Computed values

Crystal  Space group  Case  Method  Remark  Result
PdTaNbSe6  -  two-dimensional (2D) nanosheet, lattice fixed to that of PdTaNbS6  PBEsol  doubtful  density of states within about 0.2 eV of the Fermi level 0.180 states/eV per atom
Sn2PbSi  Pmm2  under uniaxial strain of +1.5% in the [010] direction  PBEsol  -  density of states within about 0.2 eV of the Fermi level 0.116 states/eV per atom; energy relative to the unstrained cell 1.254 meV/atom; uniaxial stress, positive in tension 0.810 GPa
PtNiGeSi  P21  -  PBEsol  -  density of states within about 0.2 eV of the Fermi level 0.411 states/eV per atom
Sn2S3Te  P3m1  -  optB86b-vdW  -  density of states within about 0.2 eV of the Fermi level 0.238 states/eV per atom